| Compound | System | Method | Remark | Result |
|---|---|---|---|---|
| amorphous gallium zinc oxide with an atomic Ga:Zn ratio of 1:1 | Zn atom (neighbours O at 1.90, 1.98 and 2.03 Å; H at 1.67 Å; nearest metal Ga at 2.98 Å; 1.67 Å from the defect) at an O vacancy holding one H (charge 0; as H on metal; the missing O was bonded to 1 Ga and 3 Zn; nearest metals Zn at 1.8 Å, Zn at 1.9 Å, Ga at 1.9 Å, Ga at 2.9 Å and Zn at 3.0 Å) | LAK on r²SCAN geometries | not checked against measurements; a learned potential made the glass; it may ionize in a larger cell; the isotropic part lacks core polarization; this form is never the stable one in HSE06 | a_iso(⁶⁷Zn) 9.5 MHz; ⁶⁷Zn hyperfine coupling A_xx (smallest-magnitude principal value) 5.7 MHz; principal value of A(⁶⁷Zn) with the second-largest magnitude 7.7 MHz; largest-magnitude principal value of the ⁶⁷Zn hyperfine tensor 15.0 MHz |
| amorphous indium zinc oxide with an atomic In:Zn ratio of 1:5 | O atom (bonded to 4 Zn; 2.82 Å from the defect) at an O vacancy holding one H (charge -1; as H on metal; the missing O was bonded to 1 In and 3 Zn; nearest metals Zn at 1.6 Å, Zn at 1.9 Å, In at 2.1 Å, Zn at 2.5 Å and Zn at 3.1 Å) | HSE06 on r²SCAN geometries | such values missed their lab check; a learned potential made the glass; it may ionize in a larger cell; metals trap two of the electrons, and in HSE06 such forms are almost never as stable as charge +1 | ¹⁷O quadrupolar coupling constant C_Q 1.85 MHz |